First-principles data

According to MACE-MPA-0 (machine-learned potential), the (101) surface of Zr2Co2Au in P4/mbm (10.3 Å film) has a surface energy per unit area of 1.79 J m⁻².
In experiments on Al (Fm-3m), the mean surface energy is 0.98 J/m². According to rev-vdW-DF2, hexagonal close-packed aluminum (101̄1) (10.9 Å thick) (remark: doubtful: it includes the strain energy of another functional's geometry) has a surface energy per unit area of 1.00 J m⁻².
According to PET-OMat-S (machine-learned potential), Ba₂HgAsSb (100) in P2₁/m (15.3 Å thick) has a surface energy per unit area of 0.22 J m⁻².
According to optB88-vdW, YAgSe₂ (001) in P2₁2₁2₁ (6.8 Å thick) (remark: doubtful: it includes the strain energy of another functional's geometry) has a surface energy per unit area of 0.59 J m⁻².
At the PBEsol level, the (110) surface of W2Rh3Zn in P4/mmm (3.9 Å film) shows a surface energy per unit area of 2.90 J m⁻².
At the PET-MAD-S 1.6 (machine-learned potential) level, the (11-20) surface of NaBC in P63/mmc (5.6 Å film) shows a surface energy per unit area of 1.58 J m⁻².
According to HSE06, ordered Hg₀.₅Zn₀.₅S (110) in Pmn2₁ (10.6 Å thick) has a surface energy per unit area of 0.54 J m⁻².
At the r2SCAN level, BaSn₃ (0001) in P6₃/mmc (8.1 Å thick) shows a surface energy per unit area of 0.50 J m⁻².
At the BLYP level, V₅Cr₄Ni (110) in P4/mmm (4.1 Å thick) (remark: doubtful: it includes the strain energy of another functional's geometry) shows a surface energy per unit area of 2.31 J m⁻².
At the LDA level, RuCoGa₂ (110) in Fm3̄m (4.1 Å thick) shows a surface energy per unit area of 2.10 J m⁻².
According to PBEsol, ordered Hf₀.₅Ti₁.₅Pd (110) in P4mm (8.8 Å thick) has a surface energy per unit area of 2.12 J m⁻².
At the HSE06 level, the (010) surface of LiLa2NbO6 in P21/c (11.5 Å film) shows a surface energy per unit area of 0.97 J m⁻².
At the r2SCAN level, Ni₆SiS₂ (100) in I4mm (3.5 Å thick) shows a surface energy per unit area of 1.39 J m⁻².
According to PBEsol, the (001) surface of HfIn2 in I41/amd (13.4 Å film) has a surface energy per unit area of 1.30 J m⁻².
According to optB88-vdW, Co₃Cu₂ (101̄1) in R3̄m (8.5 Å thick) (remark: doubtful: it includes the strain energy of another functional's geometry) has a surface energy per unit area of 2.45 J m⁻².
At the GAM level, the (100) surface of Sb6S2Te7 in C2/m (8.3 Å film) (remark: doubtful: it includes the strain energy of another functional's geometry) shows a surface energy per unit area of -0.04 J m⁻².
At the PBEsol level, Ag₅Sn (010) in Cmmm (18.1 Å thick) shows a surface energy per unit area of 1.19 J m⁻².
According to PBEsol, NbRhSb (110) in F4̄3m (6.5 Å thick) has a surface energy per unit area of 1.31 J m⁻².
According to HSE06, the (10-10) surface of Zn6Se5Te in P31m (12.1 Å film) has a surface energy per unit area of 0.30 J m⁻².
According to AM05, HfZrCN (112̄0) in P3m1 (4.8 Å thick) (remark: doubtful: it includes the strain energy of another functional's geometry) has a surface energy per unit area of 3.12 J m⁻².
According to LDA, VMo₁₁ (001) in Immm (19.8 Å thick) (remark: doubtful: it includes the strain energy of another functional's geometry) has a surface energy per unit area of 3.33 J m⁻².
According to PBEsol, Ca₂Pd₃ (100) in P4/mbm (14.0 Å thick) has a surface energy per unit area of 1.02 J m⁻².
According to HSE06, Ca₃Pd₂Au (010) in Cmmm (14.8 Å thick) (remark: doubtful: it includes the strain energy of another functional's geometry) has a surface energy per unit area of 0.70 J m⁻².
At the SOGGA level, PtNi₃ (100) in I4/mmm (9.0 Å thick) (remark: doubtful: it includes the strain energy of another functional's geometry) shows a surface energy per unit area of 2.67 J m⁻².
At the PET-OMAD-S (machine-learned potential) level, CaZn₃Ge₂ (001) in C2/m (13.5 Å thick) shows a surface energy per unit area of 0.56 J m⁻².
According to MS-B86bl, Pt₄Cu (101) in I4/m (9.8 Å thick) (remark: doubtful: it includes the strain energy of another functional's geometry) has a surface energy per unit area of 2.26 J m⁻².
According to MACE-MPA-0 (machine-learned potential), the (110) surface of In3Se4 in C2/m (11.4 Å film) has a surface energy per unit area of 0.11 J m⁻².
According to PBEsol, perovskite scandium chromite (001) (10.0 Å thick) (remark: not the ground state) has a surface energy per unit area of 1.76 J m⁻².
At the HSE06 level, ordered FeGa₀.₂Al₀.₈ (110) in P4/mmm (6.0 Å thick) (remark: doubtful: it includes the strain energy of another functional's geometry) shows a surface energy per unit area of 0.81 J m⁻².
According to LDA, the (010) surface of BaAg in Pnma (4.9 Å film) (remark: doubtful: it includes the strain energy of another functional's geometry) has a surface energy per unit area of 0.56 J m⁻².
According to PET-MAD-S 1.6 (machine-learned potential), Sr₂CdSb₂ (100) in Cmc2₁ (9.5 Å thick) has a surface energy per unit area of 0.79 J m⁻².
At the MACE-MPA-0 (machine-learned potential) level, the (110) surface of RbKBrI in P4/mmm (6.9 Å film) shows a surface energy per unit area of 0.10 J m⁻².